DFT results

4H-SiC, vanadium-on-silicon substitution paired with a beryllium-on-silicon substitution, 4H polytype, charge -2, spin 1/2, on the hexagonal site of Si and the quasi-cubic site of Si, about Cs symmetry, nucleus: Si with 4 C at 1.85 to 1.89 Å, 2.96 Å from the atom with the most spin, mean of 2 alike by HSE06 => spin density integrated over the atom's Voronoi cell 0.007 electrons, N_s↑ − N_s↓ in the atom's PAW sphere 0.003 electrons, p contribution to the site's PAW-sphere spin magnetisation 0.004 electrons
initially bare β-Si3N4(10-10), after adsorbing 0.8 HBr per nm², 1.32 nm² cell by r2SCAN+rVV10 (remark: a rebuilt layer, which a real surface needn't reach) => valence band maximum of the slab's upper half relative to vacuum -5.24 eV, lowest empty level of the top half of the slab, measured from vacuum -3.13 eV